Simulation summary

formula  symmetry  case  method  result
tetragonal HfPd₂Cu  I4/mmm  -  DFT-PBEsol  electron-phonon resistivity at 300 K 9.9 μΩ-cm
SnGeSe4  C2/m  -1.5% biaxial strain in the (100) plane  optB88-vdW  volume 25.4 A^3/atom